Calculated properties

Formula & System & Method & Remark & Initial-state ΔBE(O 1s) vs. the O mean in the defect-free film [eV] & ΔE_B(O 1s, initial state) with respect to the same site in the defect-free cell [eV] \\
\hline
non-crystalline In–Ga–Zn oxide with [In]:[Ga]:[Zn] = 1:4:1 & O atom (bonded to 1 In and 2 Ga; 3.43 Å from the defect) at an O vacancy holding one H (charge +1; as H on metal; the missing O was bonded to 3 Ga; nearest metals Ga at 1.8 Å, Ga at 2.0 Å, Ga at 2.5 Å, Ga at 3.4 Å and In at 3.6 Å) & r2SCAN & not checked against measurements; a learned potential made the glass; without the cell's charged background, about 0.2 eV higher per unit of positive charge; with the core hole its sign may differ & 0.09 & 0.02 \\
amorphous Ga-Zn oxide (Ga:Zn = 1:5) & O atom (bonded to 4 Zn; 2.77 Å from the defect) at interstitial H (charge -1; as a hydroxyl; nearest metals Zn at 2.2 Å, Zn at 2.4 Å, Zn at 2.4 Å, Zn at 2.4 Å and Zn at 2.8 Å) & r2SCAN & not checked against measurements; a learned potential made the glass; it may ionize in a larger cell; metals trap two of the electrons, and in HSE06 such forms are almost never as stable as charge +1; includes a lasting rearrangement of the glass; without the cell's charged background, about 0.2 eV higher per unit of positive charge; with the core hole its sign may differ & -0.26 & -0.39 \\
non-crystalline In–Ga–Zn oxide with [In]:[Ga]:[Zn] = 1:3:6 & O atom (bonded to 1 In, 1 Ga and 1 Zn; 2.94 Å from the defect) at interstitial H (charge -1; as a hydroxyl; nearest metals Zn at 2.3 Å, Zn at 2.5 Å, Ga at 2.6 Å, Ga at 2.6 Å and Zn at 2.7 Å) & r2SCAN & not checked against measurements; a learned potential made the glass; it may ionize in a larger cell; metals trap two of the electrons, and in HSE06 such forms are almost never as stable as charge +1; without the cell's charged background, about 0.2 eV higher per unit of positive charge; with the core hole its sign may differ & 0.01 & -0.03 \\
non-crystalline In-Ga oxide of metal composition In:Ga = 3:1 & O atom (bonded to 2 In and 2 Ga; 3.32 Å from the defect) at interstitial H (charge -1; as H on metal; nearest metals In at 1.9 Å, In at 1.9 Å, In at 2.4 Å, In at 3.1 Å and In at 3.2 Å) & r2SCAN & not checked against measurements; a learned potential made the glass; usually not the lowest form at this charge; without the cell's charged background, about 0.2 eV higher per unit of positive charge; with the core hole its sign may differ & -0.15 & 0.02 \\
non-crystalline Ga-Zn oxide of metal composition Ga:Zn = 5:1 & O atom (bonded to 3 Ga; 3.65 Å from the defect) at an O vacancy (charge +2; the missing O was bonded to 3 Ga; nearest metals Ga at 2.2 Å, Ga at 2.3 Å, Ga at 2.4 Å, Ga at 2.9 Å and Ga at 3.3 Å) & r2SCAN & not checked against measurements; a learned potential made the glass; without the cell's charged background, about 0.2 eV higher per unit of positive charge; with the core hole its sign may differ & 0.17 & 0.15 \\
amorphous In-Ga oxide (In:Ga = 1:2) & O atom (bonded to 3 In and 1 Ga; 3.99 Å from the defect) at an O vacancy holding two H (charge 0; as two H on metals; the missing O was bonded to 3 Ga; nearest metals Ga at 1.9 Å, Ga at 2.3 Å, Ga at 2.4 Å, Ga at 2.9 Å and Ga at 3.0 Å) & r2SCAN & not checked against measurements; a learned potential made the glass; with the core hole its sign may differ & -0.06 & -0.13 \\
non-crystalline In–Ga–Zn oxide with [In]:[Ga]:[Zn] = 2:1:2 & O atom (bonded to 1 In, 1 Ga and 2 Zn; 3.53 Å from the defect) at interstitial H (charge +1; as a hydroxyl; nearest metals Zn at 2.4 Å, Zn at 2.4 Å, In at 2.5 Å, In at 2.6 Å and Ga at 2.7 Å) & r2SCAN & not checked against measurements; a learned potential made the glass; without the cell's charged background, about 0.2 eV higher per unit of positive charge; with the core hole its sign may differ & 0.43 & 0.13 \\
non-crystalline In–Ga–Zn oxide with [In]:[Ga]:[Zn] = 1:2:1 & O atom (bonded to 2 In and 2 Ga; 2.82 Å from the defect) at an O vacancy (charge 0; the missing O was bonded to 1 In and 3 Ga; nearest metals Ga at 1.4 Å, In at 2.0 Å, Ga at 2.3 Å, Ga at 2.6 Å and Ga at 3.5 Å) & r2SCAN & not checked against measurements; a learned potential made the glass; with the core hole its sign may differ & -0.01 & -0.07 \\
amorphous In-Ga-Zn oxide (In:Ga:Zn = 3:1:2) & O atom (bonded to 1 In, 1 Ga and 1 Zn; 3.45 Å from the defect) at an O vacancy holding one H (charge -1; as H on metal; the missing O was bonded to 1 In and 2 Zn; nearest metals Zn at 1.8 Å, Zn at 2.0 Å, In at 2.1 Å, In at 3.3 Å and Ga at 3.4 Å) & r2SCAN & not checked against measurements; a learned potential made the glass; it may ionize in a larger cell; metals trap two of the electrons, and in HSE06 such forms are almost never as stable as charge +1; without the cell's charged background, about 0.2 eV higher per unit of positive charge; with the core hole its sign may differ & -0.39 & -0.16 \\
non-crystalline Ga-Zn oxide of metal composition Ga:Zn = 2:1 & O atom (bonded to 3 Ga; 2.62 Å from the defect) at an O vacancy (charge +2; the missing O was bonded to 3 Ga; nearest metals Ga at 2.3 Å, Ga at 2.4 Å, Ga at 2.7 Å, Zn at 2.9 Å and Ga at 3.1 Å) & r2SCAN & not checked against measurements; a learned potential made the glass; includes a lasting rearrangement of the glass; without the cell's charged background, about 0.2 eV higher per unit of positive charge; with the core hole its sign may differ & 1.04 & 0.61 \\
non-crystalline Ga-Zn oxide of metal composition Ga:Zn = 1:1 & O atom (bonded to 2 Ga and 2 Zn; 3.21 Å from the defect) at an O vacancy (charge +2; the missing O was bonded to 1 Ga and 2 Zn; nearest metals Ga at 2.3 Å, Zn at 2.4 Å, Zn at 2.9 Å, Ga at 2.9 Å and Ga at 3.1 Å) & r2SCAN & not checked against measurements; a learned potential made the glass; without the cell's charged background, about 0.2 eV higher per unit of positive charge; with the core hole its sign may differ & 0.81 & 0.35 \\
amorphous In-Ga-Zn oxide (In:Ga:Zn = 3:1:1) & O atom (bonded to 2 In and 1 Zn; 3.29 Å from the defect) at an O vacancy with one H 3.9 Å away (charge +1; as H on metal; the missing O was bonded to 1 In and 3 Zn; the metals nearest to the vacant site are Zn at 2.0 Å, Zn at 2.1 Å, Zn at 2.4 Å, In at 2.5 Å and In at 3.0 Å) & r2SCAN & not checked against measurements; a learned potential made the glass; without the cell's charged background, about 0.2 eV higher per unit of positive charge; with the core hole its sign may differ & 0.11 & 0.29 \\